According to DFT (PBEsol), tetragonal ZrGaNi6 (No. 123) has a formation energy of -0.38 eV per atom.
According to rVV10, monoclinic PoSe2 (No. 12) has a formation energy of -0.06 eV per atom.
At the MS-B86bl level, rhombohedral Sn2Te3 (No. 166) (remark: doubtful: it includes the strain energy of another functional's geometry) shows a formation energy of -0.13 eV per atom.
At the DFT (PBEsol) level, tetragonal Al5Pt4Mn (No. 123) shows a formation energy of -0.79 eV per atom.
According to r2SCAN meta-GGA, trigonal Pb2CdZnSe4 (No. 156) has a formation energy of -0.59 eV per atom.
At the r2SCAN meta-GGA level, monoclinic TaNb3N4 (No. 11) shows a formation energy of -1.17 eV per atom.
At the r2SCAN meta-GGA level, hexagonal Na2TaVS4 (No. 189) shows a formation energy of -1.31 eV per atom.
According to SCAN, BaIr (Cmcm) (remark: doubtful: it includes the strain energy of another functional's geometry) has a formation energy of -0.31 eV per atom.
At the rev-vdW-DF2 level, monoclinic TaNbPdS6 (No. 8) (remark: doubtful: it includes the strain energy of another functional's geometry) shows a formation energy of -1.05 eV per atom.
According to SevenNet-l3i5 (machine-learned potential), triclinic CaZn3O4 (No. 1) (P1 order with 42% unlike pairs) has a formation energy of -1.74 eV per atom.
At the DFT (PBEsol) level, tetragonal Pt3AgZn2 (No. 123) shows a formation energy of -0.38 eV per atom.
According to DFT-LDA, orthorhombic Li5PS4Cl2 (No. 38) (remark: doubtful: it includes the strain energy of another functional's geometry) has a formation energy of -1.36 eV per atom.
According to HSE06+D3(BJ), monoclinic HfTeSe4 (No. 12) has a formation energy of -0.75 eV per atom.
According to RPA@PBEsol, hexagonal MnSe (No. 194) (remark: not the ground state; doubtful: it includes the strain energy of another functional's geometry) has a formation energy of -0.55 eV per atom. In experiments on MnSe (α, Fm-3m), the formation enthalpy is -171.5 kJ/mol (298.15 K).
At the DFT (PBEsol) level, rhombohedral NaHgF3 (No. 161) shows a formation energy of -1.95 eV per atom.
According to DFT (PBEsol), tetragonal Ag5Au2 (No. 139) has a formation energy of -0.02 eV per atom.
According to vdW-DF2, orthorhombic Sn5Mg2Se3Te4 (No. 44) (remark: doubtful: it includes the strain energy of another functional's geometry) has a formation energy of -0.42 eV per atom.
According to DFT (PBEsol), orthorhombic Nb2TaVGe2 (No. 71) has a formation energy of -0.45 eV per atom.
At the r2SCAN meta-GGA level, tetragonal Co2PdNi4 (No. 107) (remark: doubtful: it includes the strain energy of another functional's geometry) shows a formation energy of 0.04 eV per atom.
According to DFT-LDA, CrOsCo4Al2 (R-3m) (remark: doubtful: it includes the strain energy of another functional's geometry) has a formation energy of -0.15 eV per atom.
At the optB88-vdW level, orthorhombic Sn2C3 (No. 44) (remark: doubtful: it includes the strain energy of another functional's geometry) shows a formation energy of 1.14 eV per atom.
At the DFT-LDA level, monoclinic Sn4PbHgSe6 (No. 12) (remark: doubtful: it includes the strain energy of another functional's geometry) shows a formation energy of -0.37 eV per atom.
At the MACE-MPA-0 (machine-learned potential) level, orthorhombic Pb3SnS4 (No. 51) shows a formation energy of -0.51 eV per atom.
At the HSE06 hybrid DFT level, hexagonal BaInP (No. 194) (remark: doubtful: it includes the strain energy of another functional's geometry) shows a formation energy of -0.53 eV per atom.
According to SCAN+rVV10, rhombohedral YAlCO (No. 166) has a formation energy of -1.94 eV per atom.
According to r²SCAN+D3(BJ), orthorhombic Ca2MgO3 (No. 71) has a formation energy of -3.12 eV per atom.
According to r2SCAN meta-GGA, trigonal Ca3Al3Si2NbO14 (No. 150) has a formation energy of -3.31 eV per atom.
At the PET-OMat-S (machine-learned potential) level, trigonal In6P4AsSb (No. 156) shows a formation energy of -0.18 eV per atom.
According to TM, LaHgGa2Al4 (P4/mmm) has a formation energy of -0.22 eV per atom.
According to MACE-MPA-0 (machine-learned potential), monoclinic Cu4ZrSnO6 (No. 8) has a formation energy of -1.28 eV per atom.
According to DFT (PBEsol), rhombohedral CdHfF6 (No. 148) has a formation energy of -3.20 eV per atom.
According to r²SCAN+D3(BJ), monoclinic SOCl2 (No. 11) has a formation energy of -0.72 eV per atom.